Q: What does a fit to the RPA's screening (on r2SCAN's bands) give for Cd3Zn8SnTe12 (space group P1)?
A: The range-separation parameter μ is 1.15 Å⁻¹.

Q: What does a fit to the RPA's screening (on r2SCAN's bands) give for Al3GaCdSb4Se (space group R3m, No. 160)?
A: The range-separation parameter μ is 1.13 Å⁻¹.

Task: estimate the a fit to the RPA's screening (on r2SCAN's bands) result for MgBaO2 (space group R-3m, No. 166).
Answer: range-separation parameter μ 1.38 Å⁻¹

Q: What does a fit to the RPA's screening (on r2SCAN's bands) give for InSbSe (space group Pnma, No. 62)?
A: The range-separation parameter μ is 1.17 Å⁻¹.